According to RPA@r2SCAN, Ir1 Mo2 Rh1 in P4/mmm has an energy of mixing ΔE$_{mix}$ (reference states: MoIr and MoRh, both in space group P4/mmm) of -10.56 meV/atom.